Calculated properties

## Lu(CH3ON)2(HCO2)3 (C2)
r²SCAN results
√⟨u_a²⟩ of O at 298 K: 0.131 angstrom
square root of the b-axis mean-square displacement of O at 298 K: 0.147 angstrom
root mean square atomic displacement (O, ∥ c, 298 K): 0.132 angstrom

## Br7Cs2Fe2 (Cm)
r2SCAN+U+rVV10 results
magnetic moment: 0.00 μB per atom

## AuNaSe2 (P2_1/c)
r²SCAN results
absolute value of eQV_zz/h at the gold nucleus: 273 MHz
highest-frequency Au NQR line: 138 MHz

## cubic BaO3Zr (Pm-3m), Nb_Zr
r2SCAN with HSE06 band edges results
remark: further charges may be stable
emission linewidth at 300 K for hole capture by the 0 charge state: 0.68 eV